Task: estimate the PBEsol result for adsorbed atomic H on the (110) surface of RuAl in Pm-3m (unreconstructed, with the step along [1-11], on the vicinal (5 4 -1) surface with terraces 10.9 Å wide, one H per 10.3 Å of step, with H in the terrace's middle, bonded to 2 Ru of the terrace) (remark: converged only to about 0.04 eV).
Answer: change in the work function from the clean surface's, the lower of its 2 distinct values -0.02 eV and work-function change relative to the clean surface, higher of 2 distinct values -0.01 eV

Q: What does PBEsol give for the solute Pd on the (111) surface of copper in Fm-3m, #225 (unreconstructed vicinal (557), A-type steps, 12.4 Å terraces, Pd substituting for a surface-layer Cu atom at the step foot, one per 7.6 Å of step length) (remark: converged only to about 0.04 eV)?
A: The work function change relative to the clean surface is 0.08 eV.